We ran r²SCAN ΔSCF on HSE06 geometries on a C atom (bonded to 1 O at 1.43 Å and 3 Si at 1.91 to 1.95 Å; 3.1 Å from the defect's centre; 0.8 Å into the 4H-SiC from the interface at the C face (000-1) of 4H-SiC) at interstitial H (charge +1; 0.1 Å into the amorphous SiO2 from the interface at the C face (000-1) of 4H-SiC) in a stack of nitrided SiO2 on the 4H-SiC{0001} faces (remark: atoms' shifts narrowly missed their lab check; one small model of the interface) and found that its ΔBE(C 1s) vs. the interior average of defect-free 4H-SiC is 2.86 eV.